DFT results

With RPBE on rescaled r2SCAN geometries, we obtain for I trapped at a vacancy of Al in TiAlN2 (I41/amd) (remark: not checked against measurements; the small cell strains the interstitial, raising its energy; the lone vacancy reconstructs, with one Ti atom moved from its own site to a site of Al) a log₁₀ c_v for 50% I trapping at 100 °C (c_v in vacancies per host atom) of -49.7, a log₁₀ c_v for 50% I trapping at 400 °C (c_v in vacancies per host atom) of -27.5 and a log₁₀ c_v for 50% I trapping at 800 °C (c_v in vacancies per host atom) of -17.2.